crystal & functional & remark & result \\
\hline
amorphous As38Ge32Te30 & r2SCAN with HSE06's shift & a learned potential made the glass; this method failed a lab check: Tauc gap, between like materials & calculated Tauc optical gap 0.590 eV \\
melt-quenched amorphous Al$_{0.61}$Si$_{0.39}$O$_{1.191}$N$_{0.336}$ & r2SCAN with HSE06's shift & a learned potential made the glass & calculated Tauc optical gap 5.325 eV; refractive index (633 nm) 1.710 \\
amorphous Ge22Sb20Te33Se25 & r2SCAN with HSE06's shift & a learned potential made the glass; this method failed a lab check: Tauc gap, between like materials & calculated Tauc optical gap 0.897 eV \\
melt-quenched amorphous Al$_{0.61}$Ba$_{0.34}$Si$_{0.05}$O$_{0.555}$N$_{0.533}$ & r2SCAN with HSE06's shift & a learned potential made the glass & calculated Tauc optical gap 3.362 eV; refractive index (633 nm) 1.953 \\
melt-quenched amorphous 50.8La$_{2}$O$_{3}$-33.3HfO$_{2}$-15.8Al$_{2}$O$_{3}$ (mol%) & r2SCAN with HSE06's shift & a learned potential made the glass & calculated Tauc optical gap 5.443 eV; refractive index (633 nm) 2.006 \\
melt-quenched amorphous 24.2La$_{2}$O$_{3}$-31.1HfO$_{2}$-29.8SiO$_{2}$-14.9ZrO$_{2}$ (mol%) & r2SCAN with HSE06's shift & a learned potential made the glass & calculated Tauc optical gap 5.657 eV; refractive index (633 nm) 1.946 \\
melt-quenched amorphous 80.9TiO$_{2}$-12.4Al$_{2}$O$_{3}$-6.7ZrO$_{2}$ (mol%) & r2SCAN with HSE06's shift & a learned potential made the glass & calculated Tauc optical gap 4.011 eV; refractive index (633 nm) 2.266 \\
melt-quenched amorphous 72.4Ta$_{2}$O$_{5}$-27.6SiO$_{2}$ (mol%) & r2SCAN with HSE06's shift & a learned potential made the glass & calculated Tauc optical gap 4.797 eV; refractive index (633 nm) 1.947 \\
amorphous Bi44Ba40Pb16 oxide & r2SCAN with HSE06's shift & a learned potential made the glass & calculated Tauc optical gap 3.021 eV; refractive index (633 nm) 2.140 \\
amorphous Hf67Y19Zr14 oxynitride with 47% N & r2SCAN with HSE06's shift & a learned potential made the glass & calculated Tauc optical gap 3.191 eV; refractive index (633 nm) 2.448 \\
melt-quenched amorphous 59.2SiO$_{2}$-26.8Al$_{2}$O$_{3}$-14.1B$_{2}$O$_{3}$ (mol%) & r2SCAN with HSE06's shift & a learned potential made the glass & calculated Tauc optical gap 6.724 eV; refractive index (633 nm) 1.523 \\
melt-quenched amorphous 86.2HfO$_{2}$-6.4Y$_{2}$O$_{3}$-7.4TiO$_{2}$ (mol%) & r2SCAN with HSE06's shift & a learned potential made the glass & calculated Tauc optical gap 4.582 eV; refractive index (633 nm) 2.096 \\
melt-quenched amorphous As$_{50}$S$_{50}$ & r2SCAN with HSE06's shift & a learned potential made the glass; this method failed a lab check: Tauc gap, between like materials & calculated Tauc optical gap 1.783 eV \\
amorphous Ge31Te36Se33 & r2SCAN with HSE06's shift & a learned potential made the glass; this method failed a lab check: Tauc gap, between like materials & calculated Tauc optical gap 0.818 eV \\
melt-quenched amorphous 38.9Al$_{2}$O$_{3}$-45.8MgO-15.3TiO$_{2}$ (mol%) & r2SCAN with HSE06's shift & a learned potential made the glass & calculated Tauc optical gap 4.415 eV; refractive index (633 nm) 1.745 \\
melt-quenched amorphous 18.3In$_{2}$O$_{3}$-36.7SnO$_{2}$-33.1SiO$_{2}$-11.8MgO (mol%) & r2SCAN with HSE06's shift & a learned potential made the glass & calculated Tauc optical gap 3.136 eV; refractive index (633 nm) 1.872 \\
amorphous B69Na21Al10 oxide & r2SCAN with HSE06's shift & a learned potential made the glass & calculated Tauc optical gap 7.134 eV; refractive index (633 nm) 1.490 \\
amorphous Si85Al15 oxynitride with 62% N & r2SCAN with HSE06's shift & a learned potential made the glass & calculated Tauc optical gap 4.856 eV; refractive index (633 nm) 1.834 \\
melt-quenched amorphous Ge$_{31}$In$_{18}$S$_{41}$Te$_{10}$ & r2SCAN with HSE06's shift & a learned potential made the glass; this method failed a lab check: Tauc gap, between like materials & calculated Tauc optical gap 0.744 eV \\
melt-quenched amorphous 58.2Al$_{2}$O$_{3}$-23.6Na$_{2}$O-18.2SiO$_{2}$ (mol%) & r2SCAN with HSE06's shift & a learned potential made the glass & calculated Tauc optical gap 5.362 eV; refractive index (633 nm) 1.585 \\
melt-quenched amorphous 70.1SiO$_{2}$-18.8Al$_{2}$O$_{3}$-11B$_{2}$O$_{3}$ (mol%) & r2SCAN with HSE06's shift & a learned potential made the glass & calculated Tauc optical gap 6.795 eV; refractive index (633 nm) 1.506 \\
melt-quenched amorphous Hf$_{0.44}$Al$_{0.29}$Si$_{0.17}$Zr$_{0.1}$O$_{1.372}$N$_{0.322}$ & r2SCAN with HSE06's shift & a learned potential made the glass & calculated Tauc optical gap 4.264 eV; refractive index (633 nm) 1.993 \\
amorphous Hf70Zr20Al10 oxide & r2SCAN with HSE06's shift & a learned potential made the glass & calculated Tauc optical gap 5.406 eV; refractive index (633 nm) 2.091 \\
melt-quenched amorphous 39.7Al$_{2}$O$_{3}$-19Y$_{2}$O$_{3}$-28.6ZrO$_{2}$-12.7BaO (mol%) & r2SCAN with HSE06's shift & a learned potential made the glass & calculated Tauc optical gap 5.626 eV; refractive index (633 nm) 1.854 \\